Simulation summary

GGA-PBEsol run on tetragonal Pt5Co3 (space group P4/mmm) (remark: doubtful) finished: magnetocrystalline anisotropy (positive for an easy axis) = -0.109 meV/atom, magnetocrystalline anisotropy per volume (positive for an easy axis) = -1.300 MJ/m³
DFT-LDA run on tetragonal Pt6CrV (space group P4/mmm) (remark: doubtful) finished: magnetocrystalline anisotropy (positive for an easy axis) = -0.015 meV/atom
DFT-LDA run on hexagonal Co2BaGe (space group P63/mmc), at 1.5 GPa (remark: doubtful) finished: magnetocrystalline anisotropy (positive for an easy axis) = -0.049 meV/atom, magnetocrystalline anisotropy per volume (positive for an easy axis) = -0.412 MJ/m³, orbital moment of the most magnetic element = 0.020 μB
DFT-LDA run on FePt2Zn (space group P4/mmm), +2.4% biaxial strain in the (001) plane (remark: doubtful) finished: magnetocrystalline anisotropy (positive for an easy axis) = -0.071 meV/atom, magnetocrystalline anisotropy per volume (positive for an easy axis) = -0.841 MJ/m³